Computed values

germanium carbide (space group No. 44), 2D form, 1-layer
functional: PET-MAD-S 1.6 (machine-learned potential)
remark: doubtful: it includes the strain energy of another functional's geometry
ΔHf: 0.80 eV atom⁻¹

Mg3ZnCd2S3Se3 (space group No. 8)
functional: PBEsol
V/N: 24.7 A^3/atom

NbMnP (space group No. 62), (010) surface, 5.4 Å thin film
functional: PBE
electronic DOS in a window of about ±0.2 eV centered on the Fermi energy: 0.869 states/eV per atom
degree of spin polarisation around EF: -6.06 %
largest atomic spin magnetic moment: 2.976 μB

Janus SnSSe (space group P3m1), sheet, 5 layers
functional: revPBE+D3(BJ)
remark: doubtful
VBM depth below vacuum: 5.12 eV

YScTa2O8 (space group No. 3), substitutional Hf on the Sc site, 1 of 4 replaced
functional: r2SCAN+rVV10
net spin magnetic moment per cell: 1 μB
largest atomic spin magnetic moment: 0.077 μB

bcc iron
functional: r2SCAN
bulk modulus B: 177 GPa
lab value: bulk modulus 170 GPa (isothermal)

indium monosulfide (space group No. 160), 2D form, 1-layer
functional: PET-MAD-S 1.6+D3(BJ) (machine-learned potential)
cleavage energy Ecl: 0.31 J/m2

Li2AgCd, (110)-oriented film, thickness ≈ 9 Å
functional: r2SCAN
workfunction: 3.79 eV

V2RuCoGe2 (space group No. 31), (100) surface, 5.7 Å thin film
functional: LDA
electronic DOS in a window of about ±0.2 eV centered on the Fermi energy: 1.083 states/eV per atom

HfZrTi2Ge4Si4 (space group C2)
functional: r2SCAN
electronic DOS in a window of about ±0.4 eV centered on the Fermi energy: 0.326 states/eV per atom
E_mix (ref. HfTiGe2Si2 and ZrTiGe2Si2, both C2): 0.077 meV/atom

δ-tungsten mononitride (space group No. 187), substitutional Nb on the W site, 1 of 18 replaced
functional: PBE
remark: doubtful: it includes the strain energy of another functional's geometry
ΔE_sub: -2.36 eV

Pb2Si3C5 (space group No. 5), (100) surface, 11.2 Å thin film
functional: PET-OMat-S (machine-learned potential)
surface energy per unit area: 1.36 J/m2

Li2AuGa (space group No. 216), (110) surface, 8.7 Å thin film
functional: AM05
electronic DOS in a window of about ±0.2 eV centered on the Fermi energy: 0.281 states/eV per atom

MgHgZnS3 (space group P3m1)
functional: RPBE+U
calculated band gap: 1.16 eV

monoclinic HfO2 (space group P21/c), (001) surface, 10.3 Å film
functional: r2SCAN
calculated band gap: 4.27 eV
lab value: bulk HfO2 (monoclinic, P21/c): band gap 5.8 eV

yttrium orthoaluminate (space group No. 167)
functional: PW91
calculated band gap: 5.08 eV

MgZnF4 (space group Cmmm), Li substituting for Zn, 1 in 4
functional: PBE
a-axis length: 6.691 angstrom
cell length b: 6.710 angstrom
c: 3.090 angstrom
average of the 6 shortest interatomic distances from the doping site: 2.067 angstrom
volume change per atom: -1.791 %

Ta2NbN3 (space group P-62c), neutral Ta-on-Nb antisite, 36-atom cell
functional: r2SCAN
electronic DOS in a window of about ±0.4 eV centered on the Fermi energy: 0.099 states/eV per atom

TaVO5 (space group No. 11), (010) surface, 3.7 Å thin film
functional: vdW-DF2
remark: doubtful: it includes the strain energy of another functional's geometry
surface energy per unit area: 0.55 J/m2

Sb4S3SeTe2 (space group No. 6), 2D form, 2 ML
functional: PBE+D3(BJ)
remark: doubtful
E_vac − E_CBM: 4.47 eV

In2BP2As (space group No. 119)
functional: PBEsol
V/N: 20.8 A^3/atom

Co3RhAl4 (space group No. 229), substitutional Fe on the Al site, 1 of 16 replaced
functional: PW91
electronic DOS in a window of about ±0.4 eV centered on the Fermi energy: 0.455 states/eV per atom
degree of spin polarisation around EF: 10.17 %
net spin magnetic moment per cell: 5.886 μB
largest atomic spin magnetic moment: 3.011 μB

Al4As3P (space group P-43m), neutral Al-on-P antisite, 64-atom cell
functional: PBEsol
net spin magnetic moment per cell: 2 μB
largest atomic spin magnetic moment: 0.152 μB

SnOS (space group No. 198), (001) surface, 11.5 Å thin film
functional: PBEsol
average distance from each atom to its closest neighbor: 2.167 angstrom
film thickness (nucleus to nucleus): 10.94 angstrom
minimum interatomic distance: 1.969 angstrom